G0W0@ωB97X-D3(BJ)//ωB97X-D3(BJ) predicts that gaseous MoO2Cl2(py) (name: dichlorodioxo(pyridine)molybdenum) (remark: not checked against measurements) has a binding energy of occupied level 7 (counted from the highest, with levels of like energy grouped) of 11.8 eV, a binding energy of occupied level 8 (counted from the highest, with levels of like energy grouped) of 12.3 eV, a binding energy of occupied level 9 (counted from the highest, with levels of like energy grouped) of 13.1 eV, a binding energy of occupied level 10 (counted from the highest, with levels of like energy grouped) of 13.3 eV, a binding energy of occupied level 11 (counted from the highest, with levels of like energy grouped) of 13.7 eV and a binding energy of occupied level 12 (counted from the highest, with levels of like energy grouped) of 13.9 eV.
G0W0@ωB97X-D3(BJ)//ωB97X-D3(BJ) gives gaseous Al(O2CH)2 (name: bis(formato)aluminium) (remark: not checked against measurements) a binding energy of occupied level 7 (counted from the highest, with levels of like energy grouped) of 16.1 eV, a binding energy of occupied level 8 (counted from the highest, with levels of like energy grouped) of 16.5 eV, a binding energy of occupied level 9 (counted from the highest, with levels of like energy grouped) of 16.9 eV, a binding energy of occupied level 10 (counted from the highest, with levels of like energy grouped) of 17.4 eV, a binding energy of occupied level 11 (counted from the highest, with levels of like energy grouped) of 17.9 eV and a binding energy of occupied level 12 (counted from the highest, with levels of like energy grouped) of 21.2 eV.
G0W0@ωB97X-D3(BJ)//ωB97X-D3(BJ) gives gaseous SiFClBrI (name: bromochlorofluoroiodosilane) a binding energy of occupied level 7 (counted from the highest, with levels of like energy grouped) of 16.3 eV, a binding energy of occupied level 8 (counted from the highest, with levels of like energy grouped) of 16.8 eV and a binding energy of occupied level 9 (counted from the highest, with levels of like energy grouped) of 19.1 eV.
G0W0@ωB97X-D3(BJ)//ωB97X-D3(BJ) predicts that gaseous RhO(OH) (name: hydroxooxorhodium) (remark: not checked against measurements) has a binding energy of occupied level 7 (counted from the highest, with levels of like energy grouped) of 12.2 eV, a binding energy of occupied level 8 (counted from the highest, with levels of like energy grouped) of 12.8 eV, a binding energy of occupied level 9 (counted from the highest, with levels of like energy grouped) of 13.8 eV, a binding energy of occupied level 10 (counted from the highest, with levels of like energy grouped) of 14.4 eV, a binding energy of occupied level 11 (counted from the highest, with levels of like energy grouped) of 14.9 eV and a binding energy of occupied level 12 (counted from the highest, with levels of like energy grouped) of 15.2 eV.